Computed values

Task: estimate the r²SCAN result for La7Co2Ga2 in Cmmm.
Answer: magnitude of e²qQ/h at the Ga site 21.6 MHz and frequency of the uppermost Ga NQR line 12.0 MHz